Simulation summary

Task: estimate the r2SCAN result for Ag3Sb (Pmmn).
Answer: mean Bader atomic volume of silver 18.0 Å³ and mean Bader atomic volume of antimony 23.8 Å³

Q: What does r2SCAN give for Sc₂MnCu₃ (P6₃/mmc, hexagonal)?
A: The net spin moment is 0.00 μ_B/atom.

Task: estimate the r2SCAN result for La2Ir2Si (C2/c).
Answer: La 5d orbital occupancy per atom 2.2, centre of gravity of the occupied La 5d states with respect to the Fermi energy -2.76 eV, La 4f orbital occupancy per atom 0.2, centre of gravity of the occupied La 4f states with respect to the Fermi energy -2.16 eV, Ir 5d orbital occupancy per atom 8.0 and centre of gravity of the occupied Ir 5d states with respect to the Fermi energy -2.88 eV

Q: What does r2SCAN shifted to the HSE06 gap give for LaAuO3 (Pbcm)?
A: The RI (long-wavelength limit) is 2.23, the high-frequency relative permittivity is 4.97, the n at 589 nm is 2.31, the zero-frequency electronic birefringence Δn(0) is 0.300, the birefringence at 589 nm is 0.353 and the V-number is 20.